Computed values

DFT-r2SCAN gives interstitial H in non-crystalline Ga-Zn oxide of metal ratio Ga:Zn = 2:1 (charge: -1, geometry: hydroxyl, O–Ga: 1.93 Å, O–Zn: 2.03 Å, H to next O: 2.5 Å) (remark: a learned potential made the glass; this method's wavenumbers just missed their lab check) a harmonic O–H stretch wavenumber of 3707 cm^-1, a d(O–H) of 0.968 Å and a Bader charge of the hydrogen atom of 0.57 e. transition-state theory on r²SCAN+rVV10 predicts that one Xe atom in densified amorphous SiO2 (at one cell's bottleneck, in a ring of 8 Si and 8 O atoms, centred 1.69 Å from the nearest atom of the undisturbed glass, closest contact Xe to O 2.70 Å) (remark: not checked against measurements; the glass is a bond-switching model; uncertain by an order of magnitude or more; a real film may be far more permeable) has a decimal logarithm of the permeability P (mol m⁻¹ s⁻¹ Pa⁻¹) of that simulation cell in the dilute-gas limit at 25 °C of -84.2, a decimal logarithm of the permeability P (mol m⁻¹ s⁻¹ Pa⁻¹) of that simulation cell in the dilute-gas limit at 200 °C of -58.5, a decimal logarithm of the permeability P (mol m⁻¹ s⁻¹ Pa⁻¹) of that simulation cell in the dilute-gas limit at 400 °C of -45.5 and a decimal logarithm of the permeability P (mol m⁻¹ s⁻¹ Pa⁻¹) of that simulation cell in the dilute-gas limit at 900 °C of -32.3. PBEsol + Boltzmann transport with a constant mean free path gives Zr5Ni4Al [P4/m] (r2SCAN structure) (remark: not checked against measurements) a relative resistivity change in a transverse magnetic field (orbital effect, averaged over three axes, B times mean free path of 100 T nm) of 1.5 %, a relative resistivity change in a transverse magnetic field (orbital effect, averaged over three axes, B times mean free path of 1000 T nm) of 40 %, an orbital Δρ/ρ (B ∥ I, three-axis average, Bℓ = 100 T nm) of 0.73 % and an orbital Δρ/ρ (B ∥ I, three-axis average, Bℓ = 1000 T nm) of 16 %. PBEsol at r²SCAN's lattice predicts that a complex of substitutional vanadium on the Si site and H in an interstitial position in 4H-SiC [No. 186] (4H polytype, charge +1, C1 but nearly Cs symmetry, local vibrational mode: the 2nd highest of 2) (remark: may lie within the host's longitudinal optical band) has a mode frequency (harmonic) of 1024 cm^-1. DFT-r2SCAN gives amorphous ZrO2 with one added Ru atom (in charge state +2, mean value across supercells) (remark: not checked against measurements; a learned potential made the glass; an electronic state is unsure; a lower path may be missing) a migration barrier over 10 Å from the lowest-energy site of 3.75 eV. r²SCAN+rVV10//rev-vdW-DF2 gives PdP2 [C2/c] (remark: not checked against measurements; counts from a falsely ferromagnetic state of an element) an E_form (from solid Pd and black phosphorus) of -0.49 eV atom⁻¹. r²SCAN+rVV10 predicts that a gain peak (mostly the symmetric N-H stretch of weakly hydrogen-bonded NH2 bonded to Si; the lower in wavenumber of 2 such) in the infrared difference spectrum (after less before, reacting groups only, field normal to the surface, 20 cm-1 line width) of the step N-H* + MoCl5 → N-MoCl4* + HCl on (0001)-oriented β-Si3N4 with 6.0 NH2 and 6.0 NH surface species per nm² (cell area 1.5 nm²) (remark: such values missed their lab check in r2SCAN+rVV10; the product may have lower forms) has a harmonic normal-mode frequency of 3448 cm^-1. optB86b-vdW on r²SCAN geometries predicts that substitutional Al on the C site in orthorhombic Mo2C [No. 60] (remark: not checked against measurements) has an E_sol(Al), μ_Al = E_bulk(Al), μC = E(diamond) of 4.89 eV. ωB97M-V//ωB97X-D3(BJ) gives gaseous SiH2(NHMe2) (name: (dimethylamine)dihydridosilicon) a contribution of silicon 3p atomic orbitals to the molecular orbital that loses an electron on vertical ionization of 64 %, a contribution of silicon 3s atomic orbitals to the molecular orbital that loses an electron on vertical ionization of 23 %, a contribution of hydrogen 1s atomic orbitals to the molecular orbital that loses an electron on vertical ionization of 10 % and an rms radius of the orbital vacated by ionization without geometry relaxation of 1.6 Å. r²SCAN + Kubo-Greenwood on PBEsol geometries predicts that antisite disorder in HfAl [Cmcm] (long-range order parameter 0.00, where 1 is ordered and 0 random, atoms at rest, averaged over directions) (remark: not checked against measurements; the lattice partly rebuilt itself on relaxing; a cell changed shape, which a film might not allow) has a ρ_res of 187 μΩ-cm. DFT-HSE06 gives substitutional P on the O site in zincite (ZnO) (lowest-energy structure taken separately for each charge) (remark: not checked against measurements) a defect relaxation volume in charge state -1 at EF = E_VBM of 13.9 Å³, a charge-state -1 relaxation volume, Fermi level pinned to the conduction band edge of 11.3 Å³, a linear strain dependence of the formation energy under in-plane biaxial tension on (001), defect charge -1, Fermi level pinned at the valence band edge of -121 meV/% and a formation energy change per unit tensile strain under [100] uniaxial stress, q = -1, EF at the valence band maximum of -34 meV/%. DFT-HSE06 predicts that Si migration by the vacancy mechanism in zinc-blende GaAs [F-43m] (path: the lowest for long-range travel, on Ga's site, paired with a vacancy of Ga, charge -2) (remark: the same calculation in r2SCAN missed its lab check) has a volume of migration, defined as +∂Em/∂p of -1.7 Å³, a dE_m/dε for in-plane biaxial strain, (001) plane (ε > 0 in tension, min. over orientations) of -45 meV/%, a biaxial strain sensitivity of the activation energy for migration, (001) plane, tension positive, signed maximum over orientations of 115 meV/%, a (∂Em/∂ε)_min over orientations, uniaxial stress along [110], tension positive of -26 meV/% and a highest change in migration barrier per unit tensile strain over all orientations, uniaxial stress along [110] of 61 meV/%. DFT-r2SCAN gives the (11-21) twin grain boundary in WC-structured WC a radius of the largest interstitial hole, to the nearest nucleus of 1.84 Å. transition-state theory on rev-vdW-DF2//r²SCAN+rVV10 predicts that the reaction H* + H* → H2(g) (recombinative desorption) at the two atoms of one dimer (C-H and C-H) on H-covered diamond(001)-2×1 (1.01 nm² surface cell) (remark: r2SCAN+rVV10 missed its lab check on barriers; a spin crossing wasn't calculated; its electronic state is in doubt; the saddle may be that of another motion) has a common logarithm of the reaction rate constant over the barrier (s⁻¹) at T = 700 °C of -7.8, a common logarithm of the reaction rate constant over the barrier (s⁻¹) at T = 900 °C of -3.8 and a common logarithm of the reaction rate constant over the barrier (s⁻¹) at T = 1100 °C of -1.0. ωB97M-V/SMD//B3LYP-D4 with 12 explicit outer waters predicts that the reaction [SnCl(OH)3(H2O)2](aq) ⇌ [SnCl(OH)4(H2O)]⁻(aq) + H⁺(aq) (remark: this method missed its lab check; the method's mean absolute error on like measurements is 1.6 log units) has a pKa value at 25 °C of 5.7 and a ΔrG° at 25 °C of 32.5 kJ mol⁻¹. DFT-PBEsol gives polar orthorhombic (Pca2_1) HfO2, Sc on 6.25% of cation sites, compensating O vacancies on 1.56% of O sites, uncompensated O vacancies on 3.12% of O sites (zero external stress, one special quasi-random Hf30Sc2O61 cell, domain-wall-free switching with interchange of the spacer and polar layers) (remark: not checked against measurements) an energy of the switched state relative to the initial state, with the dopant sites unchanged of 20.4 meV per formula unit and a ½ΔP on switching, c-axis component of 53.9 μC cm⁻². r²SCAN+rVV10//rev-vdW-DF2 gives AlH(N(CH3)3) adsorbate on the Al-terminated (110) surface of Al3Ta (remark: the same calculation in rev-vdW-DF2 missed its lab check) a formation energy taking Al(s), CH4(g), NH3(g) and H2(g) as the reference states of 2.06 eV. PBE0-D3(BJ) predicts that the gas-phase reaction Cu(dmap) + H2O → Cu(OH) + Hdmap (dmap: 1-dimethylamino-2-propoxo) (remark: not checked against measurements; the saddle lies below the separated products; the reactants first form a complex; the barrier from the reactants' complex may be much higher) has a ΔH‡ (298 K), one step, relative to separated reactants of -73.9 kJ mol⁻¹ and an entropy change from separated reactants to the transition state of one step (298 K, 1 bar) of -165 J/(mol K). r²SCAN+rVV10 on rescaled PBEsol geometries gives the open step along [11-2] on the (111) surface of Al [Fm-3m] (unreconstructed, one layer high, from the vicinal (132) surface with terraces 5.7 Å wide) (remark: rough, as it depends on the slab's thickness; such dipoles came out smaller than the few measured ones) a dipole moment per step-edge period μ_step (positive for a work function decrease) of -0.087 D. PBE0-D3(BJ)//ωB97X-D3(BJ) gives the gas-phase electron–La(SiH3)Cl2 collision process yielding the La(SiH3)Cl⁺ fragment ion, a neutral Cl atom and 2 free electrons (remark: not checked against measurements) a thermochemical threshold at 0 K of 11.01 eV. DFT-r2SCAN gives a free-standing 1.83 nm thick (100) film of ZrN [Fm-3m] (8 atomic layers) a Fermi-level DOS per atom of 0.306 states/(eV atom). scalar-relativistic PBE0 gives an isolated pair of neutral He and Na atoms (lowest electronic state found, classical scattering by the repulsive part of the potential, by centre-of-mass energy) (remark: not checked against measurements) a MTCS at 100 eV of 0.970 Å², a MTCS at 300 eV of 0.355 Å², a MTCS at 1000 eV of 0.111 Å² and a MTCS at 3000 eV of 0.0312 Å². HSE06//r²SCAN+rVV10 predicts that the reaction OH(surface) + 1/2 Br2(g) → Br(surface) + 1/2 O2(g) + 1/2 H2(g) on bixbyite In2O3(111) with 3.4 bridging OH nm⁻², after Br substitution of 3.4 OH nm⁻² (1.78 nm² surface cell) (remark: not checked against measurements) has a cumulative average reaction energy up to this coverage, starting from zero of 1.22 eV. PBEsol on rescaled r²SCAN geometries (VASP) predicts that the Cu interstitial at a (110) APB in cubic GaSb [No. 216] (net charge +1, measured from its minimum-energy position in the bulk) (remark: not checked against measurements) has an E_seg (2.2 Å from the fault midplane, coordinated by 3 Ga + 3 Sb) of -0.060 eV.